Computed values

gas-phase reaction SiCl3(CH2CH2CH3) + HOSiH2OSiH2OH → SiCl2(CH2CH2CH3)(OSiH2OSiH2OH) + HCl, second reactant: a molecular model of a pair of neighbouring silanols; surface modeled: silica | r²SCAN-D4//ωB97X-D3(BJ) (remark: not checked against measurements) | H(products) − H(reactants) at 298 K: -42.7 kJ/mol
reaction of TaBr5 with HCOOH to form Ta(HCOO)Br4 and HBr in the gas phase | CCSD(T)//ωB97X-D3(BJ) (remark: the same calculation in ωB97M-V missed its lab check on transition metals' reaction enthalpies) | H(products) − H(reactants) at 298 K: -29.7 kJ/mol
the gas-phase reaction NbH3Cp2 → NbH2Cp2 + H | optB88-vdW//PBE0-D3(BJ) (remark: not checked against measurements) | 298 K enthalpy of reaction: 261.2 kJ/mol
gas-phase reaction SbH2(OiPr) → SbH2(OH) + propene | ωB97M-V//PBE0-D3(BJ) (remark: not checked against measurements) | molar enthalpy of reaction, Δ_rH_m, at 298 K: 64.4 kJ/mol | reaction Gibbs energy, Δ_rG, at T = 298 K and p = 1 bar: 14 kJ/mol | reaction Gibbs energy, Δ_rG, at T = 500 K and p = 1 bar: -21 kJ/mol | reaction Gibbs energy, Δ_rG, at T = 700 K and p = 1 bar: -56 kJ/mol